When Pt$_5$Rh (Cmmm, orthorhombic) (+1.5% biaxial strain in the (010) plane) is calculated with MACE-MPA-0 (machine-learned potential), the frequency of the lowest Γ-point optical mode (negative values denote imaginary frequencies) is 98.67 1/cm.
We ran r²SCAN+D3(BJ) on Te$_2$Zr (R-3m, rhombohedral) (+2.4% uniaxial strain along [11-20]) and found that its frequency of the lowest Γ-point optical mode (negative values denote imaginary frequencies) is 102.0 1/cm.
When SnGe7C4 (P3m1) is calculated with PET-MAD-S 1.6 (machine-learned potential), the frequency of the lowest Γ-point optical mode (negative values denote imaginary frequencies) is 51.17 1/cm.
When F$_2$N$_2$Zn (C2/m, monoclinic) (at 0.5 GPa) is calculated with HSE06+D3(BJ), the frequency of the lowest Γ-point optical mode (negative values denote imaginary frequencies) is 54.92 1/cm.
When BCo$_2$GeLu (I4mm, tetragonal) is calculated with MACE-MPA-0 (machine-learned potential), the frequency of the lowest Γ-point optical mode (negative values denote imaginary frequencies) is 115.7 1/cm.
When Pb7S2Se2Te3 (R-3m) is calculated with DFT-PBEsol, the frequency of the lowest Γ-point optical mode (negative values denote imaginary frequencies) is 23.04 1/cm, the mean phonon thermal conductivity κ$_{ph}$ at a temperature of 300 K is 1.063 W/m-K, the phonon thermal conductivity κ$_{ph}$ in the plane normal to c at 300 K is 1.033 W/m-K, the κ$_L$,c(300 K) is 1.124 W/m-K and the direction-averaged lattice contribution to the thermal conductivity at 300 K with every element isotopically pure is 1.065 W/m-K.
When Zr2TiN3 (Immm) is calculated with MACE-MPA-0 (machine-learned potential), the frequency of the lowest Γ-point optical mode (negative values denote imaginary frequencies) is 103.5 1/cm.
We ran DFT-PBEsol on Al$_6$BaPt (P4/mmm, tetragonal) and found that its frequency of the lowest Γ-point optical mode (negative values denote imaginary frequencies) is 85.65 1/cm, its e-ph resistivity at 300 K (I ∥ ab) is 11.51 μΩ-cm, its phonon contribution to the c-axis resistivity at 300 K is 27.29 μΩ-cm, its total EPC strength λ is 0.267 and its mean free path l$_e$ of conduction electrons at 300 K is 13.95 nm.